Simulation summary

* In₃Sn₄ (C2/m): r2SCAN meta-GGA near-Fermi-level density of states (DOS, window half-width ≈ 0.2 eV) 0.513 states/eV per atom
* Ta2Mn4GeSi (P4/mmm): PBEsol+SOC near-Fermi-level density of states (DOS, window half-width ≈ 0.2 eV) 0.981 states/eV per atom, highest spin moment of any atom 0.228 μ_B, max. abs. orbital moment on a single atom 0.026 μ_B
* Mg₂Hf₂Zr (I4/mmm): v2-sregTM near-Fermi-level density of states (DOS, window half-width ≈ 0.2 eV) 0.696 states/eV per atom
* HfCuGa₂ (Cmcm), 8 GPa: optB88-vdW near-Fermi-level density of states (DOS, window half-width ≈ 0.2 eV) 0.438 states/eV per atom
* MoCr2Ge (Ama2): DFT (PBEsol) near-Fermi-level density of states (DOS, window half-width ≈ 0.2 eV) 0.711 states/eV per atom
* In2Ga2N3As (P3m1), -1.6% uniaxial strain along [0001]: r2SCAN meta-GGA near-Fermi-level density of states (DOS, window half-width ≈ 0.2 eV) 0.061 states/eV per atom, energy relative to the unstrained structure 2.464 meV per atom, stress along the uniaxial loading direction (positive for tension) -3.042 GPa
* Zr3Ir2RhIn3 (P-62m), on the lattice of Zr3Ir2RhAl3: HSE06 hybrid DFT near-Fermi-level density of states (DOS, window half-width ≈ 0.2 eV) 0.386 states/eV per atom
* Nd₂CoO₄ (I4/mmm): HSE06 hybrid DFT (remark: doubtful: the run may have ended in a false, metastable or unconverged electronic or spin state) near-Fermi-level density of states (DOS, window half-width ≈ 0.2 eV) 0.579 states/eV per atom, degree of spin polarisation around EF 99.98 %
* Zr₄Ir₂Co (R-3m), (0001) biaxial strain, ε = -1%: r2SCAN meta-GGA near-Fermi-level density of states (DOS, window half-width ≈ 0.2 eV) 0.521 states/eV per atom, degree of spin polarisation around EF 28.93 %, highest spin moment of any atom 1.487 μ_B
* Pt₂NiSi₃ (R3m), (11-20) biaxial strain, ε = -2%: r2SCAN meta-GGA near-Fermi-level density of states (DOS, window half-width ≈ 0.2 eV) 0.392 states/eV per atom, energy relative to the unstrained structure 6.638 meV per atom, half-trace of the in-plane stress tensor (compression negative) -3.554 GPa
* NiSiP₂ (P-4m2), +1% equibiaxial strain in (001), other strain components zero: MS2 near-Fermi-level density of states (DOS, window half-width ≈ 0.2 eV) 0.415 states/eV per atom, Fermi-surface average of vF 4.854 10⁵ m/s
* Cu3SbS4 (P-43m), -2% biaxial strain in the (110) plane: r2SCAN meta-GGA near-Fermi-level density of states (DOS, window half-width ≈ 0.2 eV) 0.144 states/eV per atom, energy relative to the unstrained structure -0.213 meV per atom, half-trace of the in-plane stress tensor (compression negative) -0.739 GPa
* UCoSn₅ (P4/mmm): HSEsol near-Fermi-level density of states (DOS, window half-width ≈ 0.2 eV) 0.436 states/eV per atom, degree of spin polarisation around EF 27.19 %, highest spin moment of any atom 2.178 μ_B
* Ru₃RhCo₆ (P3m1), +1.5% uniaxial deformation along [1-100]: HSE06 hybrid DFT (remark: doubtful) near-Fermi-level density of states (DOS, window half-width ≈ 0.2 eV) 0.442 states/eV per atom
* Ni₇Sn (Fm-3m), 4.5 GPa: SOGGA near-Fermi-level density of states (DOS, window half-width ≈ 0.2 eV) 1.390 states/eV per atom, degree of spin polarisation around EF -59.54 %, highest spin moment of any atom 0.552 μ_B
* Ta₅W₃ (R32), -1% uniaxial deformation along [0001]: DFT (PBEsol) near-Fermi-level density of states (DOS, window half-width ≈ 0.2 eV) 1.044 states/eV per atom, energy relative to the unstrained structure 0.451 meV per atom, stress along the uniaxial loading direction (positive for tension) -1.171 GPa
* Ag₄Cu₃Al (I4/mmm): DFT (PBEsol) near-Fermi-level density of states (DOS, window half-width ≈ 0.2 eV) 0.296 states/eV per atom
* WNbPt₂ (Cmmm), keeping the WMoPt₂ lattice: optB86b-vdW+SOC near-Fermi-level density of states (DOS, window half-width ≈ 0.2 eV) 0.724 states/eV per atom
* SrAg3 (P63/mmc): DFT (PBEsol) (remark: doubtful) near-Fermi-level density of states (DOS, window half-width ≈ 0.2 eV) 0.323 states/eV per atom
* CaPdAl2Ge (I4mm): optB88-vdW near-Fermi-level density of states (DOS, window half-width ≈ 0.2 eV) 0.251 states/eV per atom
* Ca5PdCu4 (P4/mmm): DFT (PBEsol) near-Fermi-level density of states (DOS, window half-width ≈ 0.2 eV) 0.613 states/eV per atom, isotropic shear modulus μ (Hill approximation) 22.37 GPa, Young's modulus (Voigt–Reuss–Hill average) 57.58 GPa, second-order elastic constant C11 70.72 GPa, second-order elastic constant C12 34.78 GPa, second-order elastic constant C13 31.33 GPa
* IrRuZnGa (F-43m), (110) biaxial strain, ε = -1%: DFT (PBEsol) near-Fermi-level density of states (DOS, window half-width ≈ 0.2 eV) 0.918 states/eV per atom, Fermi-surface average of vF 4.387 10⁵ m/s, energy relative to the unstrained structure 3.757 meV per atom, half-trace of the in-plane stress tensor (compression negative) -4.387 GPa
* Sc₄Zr₂Al₂SiC (I4/mmm): r2SCAN meta-GGA near-Fermi-level density of states (DOS, window half-width ≈ 0.2 eV) 0.444 states/eV per atom
* Sr₂PtLi (R3m): rMS-RPBEl near-Fermi-level density of states (DOS, window half-width ≈ 0.2 eV) 0.643 states/eV per atom